crystal, system, theory, remark, result
LaF3 surface with (0001) orientation, "ligand transfer F* + TiCl4 → Cl* + TiFCl3, which hands Cl to a top La atom (originally bonded to 9 F; already with 2 Cl in place of as many F), surface unit cell of 1.33 nm²", RPBE//r2SCAN+rVV10, not checked against measurements, reactant adsorption energy before reaction (negative means binding) 0.29 eV
"Ge(100)-(2×1), with one OH and one H on each dimer, and every OH on the same side of the row", "reaction O-H* + InMe3 → O-InMe2* + CH4 (first ligand exchange), 1.28 nm² cell", rev-vdW-DF2//r2SCAN+rVV10, not checked against measurements, "reactant adsorption energy (negative if bound) -0.89 eV; E_rxn (separated products vs. separated reactants) -1.61 eV; reaction energy to the adsorbed product state, referenced to the separated reactants, before desorption -1.78 eV; E_des (product) 0.17 eV"